- amorphous Ga2O3, O atom (bonded to 3 Ga; 3.93 Å from the defect) at an O vacancy (charge +2; the missing O was bonded to 3 Ga; nearest metals Ga at 2.2 Å, Ga at 2.4 Å, Ga at 2.7 Å, Ga at 3.4 Å and Ga at 3.5 Å): r2SCAN (remark: such values missed their lab check; a learned potential made the glass) NQCC C_Q for ¹⁷O 5.01 MHz, quadrupole asymmetry parameter η 0.76
- antiparallel-stacked ZrSe₂ bilayer (interlayer sliding, AbC AcB → AbC BaC), compressed along the stacking direction at 2 GPa, stacking written bottom first, anions in caps: LDA (remark: not checked against measurements; rough, as the gap is nearly or fully closed) Δ(V_vac,top − V_vac,bottom) -266.8 mV, switchable 2D polarization (half the absolute change in out-of-plane dipole moment per unit area) 1.181 pC/m, interlayer slip barrier 23.28 meV per unit cell, sliding energy barrier per unit area 1.954 meV/Å², maximum lateral force per unit area during interlayer sliding 459 MPa
- clean cubic TaN(100) in a distorted geometry, Cl atom (bonded to Ta of the surface) of reacted SiMe3Cl (split into C3H9Si (on Ta) and Cl (on Ta)), adsorbate coverage of 0.65 per nm²: PBEsol ΔSCF on r²SCAN+rVV10 geometries (remark: its lab check passed, but had no case like this; the thin slab distorts; the surface is metastable, as it has a lower form; the slab is probably too thin, so it may be 0.4 eV off; other products may be lower) BE(Cl 2p3/2) relative to the Fermi edge with single-line experimental calibration 198.44 eV
- 4H-SiC [P63mc], As on Si's site next to interstitial N, 4H polytype, charge +1, spin 1/2, on the quasi-cubic site of Si, about C1 symmetry, nucleus: C with 4 Si at 1.85 to 1.90 Å, 2.76 Å from the atom with the most spin: HSE06 isotropic ¹³C hyperfine coupling constant 16.5 MHz, axial component b of the carbon-13 hyperfine tensor (A∥ = a + 2b) 2.62 MHz, Voronoi spin population of the atom 0.024 electrons, atomic s spin population ρ_s (PAW sphere) 0.003 electrons, p-orbital spin population in the atom's PAW sphere 0.011 electrons
- bulk crystalline ScF₃ [Pm-3m], etch reaction ScF3(s) + 3 CH3OH(g) → Sc(OCH3)3(g) + 3 HF(g): ωB97M-V//r²SCAN+rVV10 (remark: only r2SCAN+rVV10 has a lab check's verdict) overall ΔE per removed atom 5.38 eV
- the aqueous cleavage of the Si-N bond of Si(OH)3-NHSiH3 (a cluster model of silicon nitride) by F⁻, no further explicit waters, etchant at 1 mol/L, associative path: ωB97M-V/SMD//B3LYP-D4 (remark: this method missed its lab check; the change with temperature is unreliable; with so few waters the separated reactants lie too high, so the etchant seems too reactive; ωB97M-V's Si-N barriers are far below those from measured etch rates) Gibbs free energy barrier at 80 °C (largest rise from the reactants or any preceding minimum) 79.6 kJ mol⁻¹, log10 of the per-bond transition state theory rate in s⁻¹ at 80 °C in 1 M etchant 1.1
- tetragonal (P42/nmc) phase of ZrO₂ with cation-site Nb on 12.5% of cation sites and anion-site N on 6.25% of anion sites, relaxed lattice parameters and positions (zero stress), one Zr₂₈Nb₄O₆₀N₄ SQS, no configurational averaging: r2SCAN (remark: not checked against measurements; the tetragonal cell is distorted, and is tetragonal only on average) average ion-clamped dielectric constant ε_∞ 5.42
- HfCl₄ adsorbate on the clean (0001) surface of rhenium, molecularly adsorbed at 0.95 per nm²: r²SCAN+rVV10 net charge of the adsorbed species by Bader partitioning -0.59 e, adsorbate-induced work-function shift, Δφ -0.47 eV
- VF₄ [P2₁/c]: r²SCAN+rVV10//rev-vdW-DF2 (remark: not checked against measurements; has imaginary modes; open d shells are described poorly without a U) ΔH_f -3.14 eV/atom; vs experiment: formation enthalpy = -1343 kJ/mol, or -2.784 eV/atom (298 K)
- the reaction NH3* + Cl* → NH2* + HCl* on Al/Ni-terminated NiAl(110): r²SCAN+rVV10//rev-vdW-DF2 (remark: not checked against measurements) reaction energy for separately adsorbed reactants and products 1.47 eV
- MoSi₂ (C11b) (211) twin boundary with Al on Mo sites, area per solute atom of 0.85 nm²: PBEsol (remark: not checked against measurements) effect of solute on work of separation, per solute atom, Rice-Wang (positive = cohesion-enhancing, negative = embrittling), ground-state solute site on either fracture surface -1.82 eV
- Si substituting for Ti at the (113) twin boundary in C54 TiSi2, 1.4 solute atoms per nm², with a the shortest axis and c the longest: RPBE (remark: not checked against measurements) E_seg at the most stable site vs. the same site type in bulk TiSi₂ (negative if bound) -2.10 eV